First-principles data

hexagonal UFeGa intermetallic (space group P-62m), ISPIN = 1
functional: r2SCAN meta-GGA
mass per unit volume: 12.65 g/cc
cohesion energy: 4.33 eV atom⁻¹
electronic DOS g(EF): 1.138 per eV per atom

Ba8Sr8Ga16O39(O2) (space group P1), no spin
functional: r2SCAN meta-GGA
mass per unit volume: 5.31 g/cc